Calculated properties

Crystal	Symmetry	Theory	Result
NbTeSe	#156	DFT (r2SCAN)	signed spin polarisation of the current (majority +, minority −) 0.0 %; lowest intraband plasma frequency over all polarization directions 2.59 eV; plasma frequency maximized over polarization directions 4.38 eV; product of bulk resistivity and electron mean free path 15.1 10⁻¹⁶ Ω m²; resistivity times electron mean free path along the axis where the product is smallest 12.2 10⁻¹⁶ Ω m²; ρ × λ (worst-case axis) 28.7 10⁻¹⁶ Ω m²
AlB	#194	DFT (r2SCAN)	signed spin polarisation of the current (majority +, minority −) 0.0 %
CsTa3Te3	Immm	r2SCAN+rVV10	signed spin polarisation of the current (majority +, minority −) 0.0 %; v_F (rms) 9.81 10⁵ m/s; lowest intraband plasma frequency over all polarization directions 0.09 eV; product of bulk resistivity and electron mean free path 46.7 10⁻¹⁶ Ω m²; resistivity times electron mean free path along the axis where the product is smallest 29.5 10⁻¹⁶ Ω m²; plasma frequency along the direction where it is highest 4.11 eV
CaAg	#63	DFT (r2SCAN)	signed spin polarisation of the current (majority +, minority −) 0.0 %
Y3Sc2Ge3	P63/mcm	DFT (PBE)	signed spin polarisation of the current (majority +, minority −) 0.0 %
Zr5Sn2C3	#166	r2SCAN+rVV10	signed spin polarisation of the current (majority +, minority −) 0.0 %; v_F (rms) 6.81 10⁵ m/s; lowest intraband plasma frequency over all polarization directions 2.76 eV; product of bulk resistivity and electron mean free path 18.2 10⁻¹⁶ Ω m²; resistivity times electron mean free path along the axis where the product is smallest 14.3 10⁻¹⁶ Ω m²; ρ × λ (worst-case axis) 40.4 10⁻¹⁶ Ω m²
HfTaTe	#129	r2SCAN+rVV10	signed spin polarisation of the current (majority +, minority −) 0.0 %; v_F (rms) 3.90 10⁵ m/s; lowest intraband plasma frequency over all polarization directions 1.51 eV; product of bulk resistivity and electron mean free path 21.1 10⁻¹⁶ Ω m²; resistivity times electron mean free path along the axis where the product is smallest 15.4 10⁻¹⁶ Ω m²; ρ × λ (worst-case axis) 84.9 10⁻¹⁶ Ω m²
L12 Ni3Sn	#221	DFT (r2SCAN)	signed spin polarisation of the current (majority +, minority −) 0.0 %; lowest intraband plasma frequency over all polarization directions 1.74 eV; plasma frequency maximized over polarization directions 1.74 eV; product of bulk resistivity and electron mean free path 30.3 10⁻¹⁶ Ω m²; resistivity times electron mean free path along the axis where the product is smallest 30.3 10⁻¹⁶ Ω m²; ρ × λ (worst-case axis) 30.3 10⁻¹⁶ Ω m²
SrPtP	#194	DFT (r2SCAN)	signed spin polarisation of the current (majority +, minority −) 0.0 %; lowest intraband plasma frequency over all polarization directions 1.24 eV; plasma frequency maximized over polarization directions 6.15 eV; product of bulk resistivity and electron mean free path 15.2 10⁻¹⁶ Ω m²; resistivity times electron mean free path along the axis where the product is smallest 10.5 10⁻¹⁶ Ω m²; ρ × λ (worst-case axis) 128.4 10⁻¹⁶ Ω m²
Y7C3OI6	#51	r2SCAN+rVV10	signed spin polarisation of the current (majority +, minority −) 0.0 %; v_F (rms) 2.97 10⁵ m/s; lowest intraband plasma frequency over all polarization directions 0.22 eV; product of bulk resistivity and electron mean free path 81.3 10⁻¹⁶ Ω m²; resistivity times electron mean free path along the axis where the product is smallest 38.1 10⁻¹⁶ Ω m²; plasma frequency along the direction where it is highest 2.12 eV
Ti4InAlN2	#164	DFT (r2SCAN)	signed spin polarisation of the current (majority +, minority −) 0.0 %; lowest intraband plasma frequency over all polarization directions 2.72 eV; plasma frequency maximized over polarization directions 3.56 eV; product of bulk resistivity and electron mean free path 17.9 10⁻¹⁶ Ω m²; resistivity times electron mean free path along the axis where the product is smallest 16.1 10⁻¹⁶ Ω m²; ρ × λ (worst-case axis) 23.3 10⁻¹⁶ Ω m²
Nb2Te	#123	r2SCAN+D4	signed spin polarisation of the current (majority +, minority −) 0.0 %; v_F (rms) 3.58 10⁵ m/s; lowest intraband plasma frequency over all polarization directions 0.78 eV; plasma frequency maximized over polarization directions 4.29 eV; product of bulk resistivity and electron mean free path 16.7 10⁻¹⁶ Ω m²; resistivity times electron mean free path along the axis where the product is smallest 11.4 10⁻¹⁶ Ω m²
YbRu2As2	#139	DFT (r2SCAN)	signed spin polarisation of the current (majority +, minority −) 0.0 %
PaWBeB	#19	DFT (PBEsol)	signed spin polarisation of the current (majority +, minority −) 0.0 %
Ba3Ag2Ge2Te	#166	DFT (r2SCAN)	signed spin polarisation of the current (majority +, minority −) 0.0 %; lowest intraband plasma frequency over all polarization directions 0.44 eV; plasma frequency maximized over polarization directions 3.42 eV; product of bulk resistivity and electron mean free path 30.6 10⁻¹⁶ Ω m²; resistivity times electron mean free path along the axis where the product is smallest 20.8 10⁻¹⁶ Ω m²; ρ × λ (worst-case axis) 519.2 10⁻¹⁶ Ω m²
Dy2Sc3S6	#12	DFT (r2SCAN)	signed spin polarisation of the current (majority +, minority −) 0.0 %
HfGeTe	#129	DFT (r2SCAN)	signed spin polarisation of the current (majority +, minority −) 0.0 %; lowest intraband plasma frequency over all polarization directions 1.00 eV; plasma frequency maximized over polarization directions 4.42 eV; product of bulk resistivity and electron mean free path 31.0 10⁻¹⁶ Ω m²; resistivity times electron mean free path along the axis where the product is smallest 21.6 10⁻¹⁶ Ω m²; ρ × λ (worst-case axis) 243.5 10⁻¹⁶ Ω m²
Ca2Pd8B2H	#65	r2SCAN+rVV10	signed spin polarisation of the current (majority +, minority −) 0.0 %; v_F (rms) 6.31 10⁵ m/s; lowest intraband plasma frequency over all polarization directions 3.54 eV; product of bulk resistivity and electron mean free path 19.2 10⁻¹⁶ Ω m²; resistivity times electron mean free path along the axis where the product is smallest 13.8 10⁻¹⁶ Ω m²; ρ × λ (worst-case axis) 24.3 10⁻¹⁶ Ω m²
BaNiPH	#123	DFT (r2SCAN)	signed spin polarisation of the current (majority +, minority −) 0.0 %; lowest intraband plasma frequency over all polarization directions 0.09 eV; plasma frequency maximized over polarization directions 4.38 eV; product of bulk resistivity and electron mean free path 18.5 10⁻¹⁶ Ω m²; resistivity times electron mean free path along the axis where the product is smallest 12.3 10⁻¹⁶ Ω m²; v_F (rms) 4.24 10⁵ m/s
Li2Sr3Ge3	Cmcm	r2SCAN+rVV10	signed spin polarisation of the current (majority +, minority −) 0.0 %; v_F (rms) 3.43 10⁵ m/s; lowest intraband plasma frequency over all polarization directions 1.17 eV; product of bulk resistivity and electron mean free path 36.9 10⁻¹⁶ Ω m²; resistivity times electron mean free path along the axis where the product is smallest 21.8 10⁻¹⁶ Ω m²; ρ × λ (worst-case axis) 101.9 10⁻¹⁶ Ω m²
CsPd3Bi3	#176	r2SCAN+rVV10	signed spin polarisation of the current (majority +, minority −) 0.0 %; v_F (rms) 4.27 10⁵ m/s; lowest intraband plasma frequency over all polarization directions 1.35 eV; product of bulk resistivity and electron mean free path 25.8 10⁻¹⁶ Ω m²; resistivity times electron mean free path along the axis where the product is smallest 10.6 10⁻¹⁶ Ω m²; ρ × λ (worst-case axis) 90.2 10⁻¹⁶ Ω m²
Pa3Tc3Ga8	#71	DFT (r2SCAN)	signed spin polarisation of the current (majority +, minority −) -16 %; lowest intraband plasma frequency over all polarization directions 2.08 eV; plasma frequency maximized over polarization directions 2.67 eV; product of bulk resistivity and electron mean free path 27.9 10⁻¹⁶ Ω m²; resistivity times electron mean free path along the axis where the product is smallest 21.0 10⁻¹⁶ Ω m²; ρ × λ (worst-case axis) 34.3 10⁻¹⁶ Ω m²
HfAuSn	#186	DFT (r2SCAN)	signed spin polarisation of the current (majority +, minority −) 0.0 %
NdPt6B2	P6/mmm	r2SCAN+rVV10	signed spin polarisation of the current (majority +, minority −) 0.0 %; v_F (rms) 7.91 10⁵ m/s; lowest intraband plasma frequency over all polarization directions 5.24 eV; product of bulk resistivity and electron mean free path 13.5 10⁻¹⁶ Ω m²; resistivity times electron mean free path along the axis where the product is smallest 13.3 10⁻¹⁶ Ω m²; ρ × λ (worst-case axis) 13.6 10⁻¹⁶ Ω m²